DFT results

Q: What does r2SCAN give for polar o-ZrO$_{2}$ with 3.12% of the cations replaced by Sn (fully relaxed at zero stress, one Zr$_{31}$SnO$_{64}$ special quasirandom structure, uniform switching path that exchanges the polar and spacer layers) (remark: not checked against measurements; another path to the same state is lower)?
A: The energy barrier to polarisation reversal, ΔE$_{b}$ is 67.2 meV per formula unit.

Q: What does r²SCAN+rVV10 give for polar orthorhombic ZrO$_{2}$ (space group 29) with cation-site Mn at 9.38% and compensating O vacancies on 4.69% of the O sublattice (fully relaxed, one Zr$_{29}$Mn$_{3}$O$_{61}$ SQS, uniform shift-across (SA) switching path through Pbcm, O passing through the cation planes) (remark: not checked against measurements; a more distorted form of the stress-free polar phase is lower)?
A: The energy barrier to polarisation reversal, ΔE$_{b}$ is 142.4 meV per formula unit, the ΔE between final and initial polarization states, E$_{final}$ − E$_{initial}$, with dopants kept on their original sites is 29.5 meV per formula unit and the c-axis spontaneous polarization, half the polarization change on switching is 71.9 μC/cm².

Q: What does r²SCAN+rVV10 give for gadolinium- and cerium-doped Pca2_1 HfO$_{2}$ with the two dopants on 6.25% and 3.12% of the cation sites respectively and 1.56% of the O sites vacant for charge compensation (cell relaxed to zero stress, single Hf$_{29}$Gd$_{2}$CeO$_{63}$ SQS, all units switched together via the tetragonal structure) (remark: not checked against measurements)?
A: The energy barrier to polarisation reversal, ΔE$_{b}$ is 66.0 meV per formula unit, the ΔE between final and initial polarization states, E$_{final}$ − E$_{initial}$, with dopants kept on their original sites is 32.3 meV per formula unit and the c-axis spontaneous polarization, half the polarization change on switching is 47.1 μC/cm².

Q: What does r²SCAN+rVV10 give for polar orthorhombic HfO$_{2}$ (space group 29) with cation-site Mg at 3.12% and compensating O vacancies on 1.56% of the O sublattice ((111)-oriented film at -2% epitaxial strain, biaxial, one Hf$_{31}$MgO$_{63}$ special quasirandom structure, uniform switching in which polar layers become spacers and vice versa) (remark: not checked against measurements)?
A: The energy barrier to polarisation reversal, ΔE$_{b}$ is 65.2 meV per formula unit, the ΔE between final and initial polarization states, E$_{final}$ − E$_{initial}$, with dopants kept on their original sites is 25.9 meV per formula unit, the c-axis spontaneous polarization, half the polarization change on switching is 54.5 μC/cm² and the spontaneous polarization in the film thickness direction is 32.5 μC/cm².

Task: estimate the HSE06 on r²SCAN+rVV10 geometries result for yttrium- and silicon-doped Pca2_1 HfO$_{2}$ with the two dopants on 6.25% and 3.12% of the cation sites respectively and 1.56% of the O sites vacant for charge compensation (fully relaxed, one Hf$_{29}$Y$_{2}$SiO$_{63}$ SQS, uniform shift-across (SA) switching path through Pbcm, O passing through the cation planes) (remark: not checked against measurements).
Answer: energy barrier to polarisation reversal, ΔE$_{b}$ 179.6 meV per formula unit

Task: estimate the HSE06 on r²SCAN+rVV10 geometries result for (Mg, Ti)-codoped w-GaN with Mg on 16.7% and Ti on 16.7% of cation sites (cell relaxed to zero stress, single Ga$_{32}$Mg$_{8}$Ti$_{8}$N$_{48}$ SQS, lowest-energy polarization inversion path found with no imposed uniformity, 48 f.u.) (remark: not checked against measurements).
Answer: energy barrier to polarisation reversal, ΔE$_{b}$ 87.3 meV per formula unit

Q: What does HSE06 on r²SCAN+rVV10 geometries give for wurtzite GaN with Zn on 12.5% of the cation sites and Mo on 4.17% of the cation sites (stress-free, one quasi-random Ga40Zn6Mo2N48 cell, lowest unconstrained path found for polarization reversal in 48 formula units) (remark: not checked against measurements)?
A: The energy barrier to polarisation reversal, ΔE$_{b}$ is 92.8 meV per formula unit.

Task: estimate the HSE06 on r²SCAN+rVV10 geometries result for polar o-phase (Pca21) Hf$_{0.5}$Zr$_{0.5}$O$_{2}$ containing uncompensated O vacancies at a site concentration of 1.56% ((001) thin film, -2% epitaxial strain, one Hf$_{16}$Zr$_{16}$O$_{63}$ SQS supercell, lowest unconstrained path found for ferroelectric switching of 32 f.u.) (remark: not checked against measurements; the path passes a structure below both polar states; a path that begins at a vacancy wasn't tried).
Answer: energy barrier to polarisation reversal, ΔE$_{b}$ 35.1 meV per formula unit

Task: estimate the PBEsol result for polar orthorhombic ZrO$_{2}$ (space group Pca2_1) with 6.25% of the cations replaced by Gd and 6.25% by Ta (fully relaxed, one Zr$_{28}$Gd$_{2}$Ta$_{2}$O$_{64}$ SQS, uniform shift-across (SA) switching path through Pbcm, O passing through the cation planes) (remark: not checked against measurements).
Answer: energy barrier to polarisation reversal, ΔE$_{b}$ 128.8 meV per formula unit, ΔE between final and initial polarization states, E$_{final}$ − E$_{initial}$, with dopants kept on their original sites -0.2 meV per formula unit and c-axis spontaneous polarization, half the polarization change on switching 66.4 μC/cm²

Task: estimate the HSE06 on r²SCAN+rVV10 geometries result for wurtzite Al0.75Sc0.25N with Lu on 4.17% of the cation sites (stress-free, one quasi-random Al34Sc12Lu2N48 cell, uniform polarization reversal through the layered hexagonal structure) (remark: not checked against measurements).
Answer: energy barrier to polarisation reversal, ΔE$_{b}$ 119.5 meV per formula unit

Task: estimate the HSE06 on r²SCAN+rVV10 geometries result for polar orthorhombic (Pca21) Hf0.5Zr0.5O2 with Sc on 6.25% of the cation sites and compensating vacancies on 1.56% of the O sites ((111) film at 0% biaxial strain, one quasi-random Hf15Zr15Sc2O63 cell, uniform polarization reversal with oxygen crossing the cation planes, through Pbcm) (remark: not checked against measurements).
Answer: energy barrier to polarisation reversal, ΔE$_{b}$ 177.8 meV per formula unit

Task: estimate the r²SCAN+rVV10 result for In-doped wurtzite GaN with In on 50% of cation sites (cell relaxed to zero stress, single Ga$_{24}$In$_{24}$N$_{48}$ SQS, lowest-energy polarization inversion path found with no imposed uniformity, 48 f.u.) (remark: not checked against measurements).
Answer: energy barrier to polarisation reversal, ΔE$_{b}$ 103.0 meV per formula unit

Task: estimate the r²SCAN+rVV10 result for polar orthorhombic (Pca21) Hf0.5Zr0.5O2 with Mg on 3.12% of the cation sites and compensating vacancies on 1.56% of the O sites (stress-free, one quasi-random Zr16Hf15MgO63 cell, uniform polarization reversal with oxygen crossing the cation planes, through Pbcm) (remark: not checked against measurements).
Answer: energy barrier to polarisation reversal, ΔE$_{b}$ 143.6 meV per formula unit, ΔE between final and initial polarization states, E$_{final}$ − E$_{initial}$, with dopants kept on their original sites 0.7 meV per formula unit and c-axis spontaneous polarization, half the polarization change on switching 66.3 μC/cm²

Q: What does LDA give for polar orthorhombic ZrO$_{2}$ (space group 29) with cation-site Co at 3.12% and compensating O vacancies on 1.56% of the O sublattice (cell relaxed to zero stress, single Zr$_{31}$CoO$_{63}$ SQS, all units switched together via the tetragonal structure) (remark: not checked against measurements)?
A: The energy barrier to polarisation reversal, ΔE$_{b}$ is 27.1 meV per formula unit, the ΔE between final and initial polarization states, E$_{final}$ − E$_{initial}$, with dopants kept on their original sites is 8.2 meV per formula unit and the c-axis spontaneous polarization, half the polarization change on switching is 51.8 μC/cm².

Q: What does PBEsol give for polar orthorhombic ZrO$_{2}$ (space group Pca2_1) with 6.25% of the cations replaced by Lu and 6.25% by Nb (fully relaxed at zero stress, one Zr$_{28}$Lu$_{2}$Nb$_{2}$O$_{64}$ special quasirandom structure, uniform switching path that exchanges the polar and spacer layers) (remark: not checked against measurements; another path to the same state is lower)?
A: The energy barrier to polarisation reversal, ΔE$_{b}$ is 97.7 meV per formula unit.

Task: estimate the r2SCAN result for polar o-ZrO$_{2}$ with 18.8% of the cations replaced by Sn (cell relaxed to zero stress, single Zr$_{26}$Sn$_{6}$O$_{64}$ SQS, all units switched together via the tetragonal structure) (remark: not checked against measurements).
Answer: energy barrier to polarisation reversal, ΔE$_{b}$ 36.9 meV per formula unit, ΔE between final and initial polarization states, E$_{final}$ − E$_{initial}$, with dopants kept on their original sites 1.6 meV per formula unit and c-axis spontaneous polarization, half the polarization change on switching 38.6 μC/cm²

Q: What does r²SCAN+rVV10 give for Y-doped wurtzite Ga$_{0.75}$Sc$_{0.25}$N with Y on 2.08% of cation sites (fully relaxed, one Ga$_{35}$Sc$_{12}$YN$_{48}$ SQS, uniform switching through the layered hexagonal (P6_3/mmc) structure) (remark: not checked against measurements)?
A: The energy barrier to polarisation reversal, ΔE$_{b}$ is 257.9 meV per formula unit and the ΔE between final and initial polarization states, E$_{final}$ − E$_{initial}$, with dopants kept on their original sites is 4.7 meV per formula unit.

Q: What does LDA give for Be-doped wurtzite Zn$_{0.67}$Mg$_{0.33}$O with Be on 16.7% of cation sites (fully relaxed, one Zn$_{24}$Mg$_{16}$Be$_{8}$O$_{48}$ SQS, uniform switching through the layered hexagonal (P6_3/mmc) structure) (remark: not checked against measurements)?
A: The energy barrier to polarisation reversal, ΔE$_{b}$ is 105.6 meV per formula unit, the ΔE between final and initial polarization states, E$_{final}$ − E$_{initial}$, with dopants kept on their original sites is -0.6 meV per formula unit and the c-axis spontaneous polarization, half the polarization change on switching is 88.8 μC/cm².

Q: What does PBEsol give for polar orthorhombic (Pca21) ZrO2 with Ti on 6.25% of the cation sites ((111) film at -3% biaxial strain, one quasi-random Zr30Ti2O64 cell, uniform polarization reversal with oxygen crossing the cation planes, through Pbcm) (remark: not checked against measurements)?
A: The energy barrier to polarisation reversal, ΔE$_{b}$ is 91.5 meV per formula unit, the ΔE between final and initial polarization states, E$_{final}$ − E$_{initial}$, with dopants kept on their original sites is -5.7 meV per formula unit and the c-axis spontaneous polarization, half the polarization change on switching is 64.7 μC/cm².

Task: estimate the r²SCAN+rVV10 result for polar orthorhombic HfO$_{2}$ (space group 29) with cation-site Sr at 3.12% and compensating O vacancies on 1.56% of the O sublattice ((001)-oriented film at -2% epitaxial strain, biaxial, one Hf$_{31}$SrO$_{63}$ special quasirandom structure, uniform switching through the Pbcm phase, oxygen ions passing through the cation planes) (remark: not checked against measurements).
Answer: energy barrier to polarisation reversal, ΔE$_{b}$ 142.6 meV per formula unit, ΔE between final and initial polarization states, E$_{final}$ − E$_{initial}$, with dopants kept on their original sites -0.1 meV per formula unit and c-axis spontaneous polarization, half the polarization change on switching 64.4 μC/cm²

Q: What does HSE06 on r²SCAN+rVV10 geometries give for polar orthorhombic (Pca21) Hf0.5Zr0.5O2 with Ni on 9.38% of the cation sites and compensating vacancies on 4.69% of the O sites (stress-free, one quasi-random Zr15Hf14Ni3O61 cell, lowest unconstrained path found for polarization reversal in 32 formula units) (remark: not checked against measurements)?
A: The energy barrier to polarisation reversal, ΔE$_{b}$ is 51.3 meV per formula unit.

Task: estimate the r²SCAN+rVV10 result for polar orthorhombic (Pca21) ZrO2 with La on 12.5% of the cation sites and Nb on 12.5% of the cation sites (stress-free, one quasi-random Zr24La4Nb4O64 cell, uniform polarization reversal through the tetragonal structure) (remark: not checked against measurements; the polar phase is strongly distorted).
Answer: energy barrier to polarisation reversal, ΔE$_{b}$ 13.6 meV per formula unit, ΔE between final and initial polarization states, E$_{final}$ − E$_{initial}$, with dopants kept on their original sites -2.5 meV per formula unit and c-axis spontaneous polarization, half the polarization change on switching 37.8 μC/cm²

Task: estimate the LDA result for polar orthorhombic ZrO$_{2}$ (space group Pca2_1) with 6.25% of the cations replaced by Y and 6.25% by Ta (fully relaxed, one Zr$_{28}$Y$_{2}$Ta$_{2}$O$_{64}$ SQS, uniform shift-across (SA) switching path through Pbcm, O passing through the cation planes) (remark: not checked against measurements).
Answer: energy barrier to polarisation reversal, ΔE$_{b}$ 128.8 meV per formula unit, ΔE between final and initial polarization states, E$_{final}$ − E$_{initial}$, with dopants kept on their original sites -0.3 meV per formula unit and c-axis spontaneous polarization, half the polarization change on switching 66.4 μC/cm²

Q: What does r2SCAN give for wurtzite ZnO with Mg on 50% of the cation sites ((0001) film at -1% biaxial strain, one quasi-random Zn24Mg24O48 cell, lowest unconstrained path found for polarization reversal in 48 formula units) (remark: not checked against measurements)?
A: The energy barrier to polarisation reversal, ΔE$_{b}$ is 57.4 meV per formula unit.

Task: estimate the HSE06 on r²SCAN+rVV10 geometries result for polar orthorhombic (Pca21) Hf0.75Zr0.25O2 with uncompensated vacancies on 1.56% of the O sites (stress-free, one quasi-random Hf24Zr8O63 cell, uniform polarization reversal with the polar and spacer layers swapping roles) (remark: not checked against measurements; may be too low, as this method's own top may lie elsewhere; another path to the same state is lower).
Answer: energy barrier to polarisation reversal, ΔE$_{b}$ 62.1 meV per formula unit

Q: What does HSE06 on r²SCAN+rVV10 geometries give for polar orthorhombic (Pca21) Hf0.5Zr0.5O2 with Mo on 12.5% of the cation sites and compensating vacancies on 6.25% of the cation sites (stress-free, one quasi-random Zr14Hf12Mo4O64 cell, uniform polarization reversal with oxygen crossing the cation planes, through Pbcm) (remark: not checked against measurements)?
A: The energy barrier to polarisation reversal, ΔE$_{b}$ is 213.7 meV per formula unit.

Q: What does PBEsol give for (Mg, Ta)-codoped w-AlN with Mg on 16.7% and Ta on 8.33% of cation sites ((0001) thin film, -1% epitaxial strain, one Al$_{36}$Mg$_{8}$Ta$_{4}$N$_{48}$ SQS supercell, lowest unconstrained path found for ferroelectric switching of 48 f.u.) (remark: not checked against measurements)?
A: The energy barrier to polarisation reversal, ΔE$_{b}$ is 83.3 meV per formula unit.

Q: What does r2SCAN give for hafnium-doped wurtzite AlN (18.8% of the cation sites) with 6.25% compensating cation vacancies (cell relaxed to zero stress, single Al$_{36}$Hf$_{9}$N$_{48}$ SQS, lowest-energy polarization inversion path found with no imposed uniformity, 48 f.u.) (remark: not checked against measurements)?
A: The energy barrier to polarisation reversal, ΔE$_{b}$ is 49.3 meV per formula unit.

Task: estimate the r2SCAN result for polar orthorhombic HfO$_{2}$ (space group Pca2_1) with 3.12% of the cations replaced by Y and 3.12% by Nb (fully relaxed, one Hf$_{30}$YNbO$_{64}$ SQS, uniform shift-across (SA) switching path through Pbcm, O passing through the cation planes) (remark: not checked against measurements).
Answer: energy barrier to polarisation reversal, ΔE$_{b}$ 176.1 meV per formula unit, ΔE between final and initial polarization states, E$_{final}$ − E$_{initial}$, with dopants kept on their original sites 0.5 meV per formula unit and c-axis spontaneous polarization, half the polarization change on switching 69.3 μC/cm²

Task: estimate the r2SCAN result for wurtzite-type Al$_{0.67}$Sc$_{0.33}$N doped with magnesium on 4.17% of the cation sites and oxygen on 4.17% of the anion sites (cell relaxed to zero stress, single Al$_{30}$Sc$_{16}$Mg$_{2}$N$_{46}$O$_{2}$ SQS, lowest-energy polarization inversion path found with no imposed uniformity, 48 f.u.) (remark: not checked against measurements).
Answer: energy barrier to polarisation reversal, ΔE$_{b}$ 69.1 meV per formula unit

Task: estimate the r²SCAN+rVV10 result for Ga-doped wurtzite Al$_{0.67}$Sc$_{0.33}$N with Ga on 16.7% of cation sites (Al$_{24}$Sc$_{16}$Ga$_{8}$N$_{48}$ SQS (one configuration), (0001) film strained biaxially by -3%, homogeneous +P to -P or reverse switching through the layered hexagonal structure) (remark: not checked against measurements).
Answer: energy barrier to polarisation reversal, ΔE$_{b}$ 494.8 meV per formula unit and ΔE between final and initial polarization states, E$_{final}$ − E$_{initial}$, with dopants kept on their original sites 1.3 meV per formula unit

Task: estimate the r2SCAN result for Gd-doped wurtzite GaN with Gd on 16.7% of cation sites (Ga$_{40}$Gd$_{8}$N$_{48}$ SQS (one configuration), (0001) film strained biaxially by -2%, homogeneous +P to -P or reverse switching through the layered hexagonal structure) (remark: not checked against measurements).
Answer: energy barrier to polarisation reversal, ΔE$_{b}$ 508.1 meV per formula unit and ΔE between final and initial polarization states, E$_{final}$ − E$_{initial}$, with dopants kept on their original sites 5.9 meV per formula unit